| formula | symmetry | theory | result |
|---|---|---|---|
| tetragonal yttrium indium aluminum nitride (YIn2AlN4) | I-4 | r2SCAN | mass density 5.667 g/cm3; average nearest-neighbor distance 2.020 Å; unit-cell parameter a 4.892 Å; unit cell dimension c 9.832 Å; average of the 4 shortest interatomic distances from the Y site 2.239 Å |
| tetragonal intermetallic Mg2WPt3 | P4/mmm | r2SCAN | mass density 14.67 g/cm3; average nearest-neighbor distance 2.748 Å; unit-cell parameter a 2.837 Å; unit cell dimension c 11.50 Å; average of the 12 shortest interatomic distances from the Pt site 2.796 Å |